## Co₆Pt₁₂Cu [R3̄]
r²SCAN results
computed energy band gap: 0.00 eV

## CeIrSb [Pnma]
r²SCAN results
DOS at E_F with SOC: 1.12 per eV per atom

## GdBrCl₂ [C2/m]
r2SCAN+rVV10 results
effective hole mass 3° away from the [101] direction: 0.72 mₑ
m_h* along b: 3.0 mₑ
effective hole mass 2° away from the [101̄] direction: 6.2 mₑ

## La₂SiO₅ [P2₁/c]
r²SCAN results
elastic tensor component C44: 52.8 GPa
elastic tensor component C55: 67.5 GPa
elastic tensor component C66: 57.0 GPa
elastic tensor component C15: 1.1 GPa
elastic tensor component C25: 13.9 GPa
elastic tensor component C35: 8.0 GPa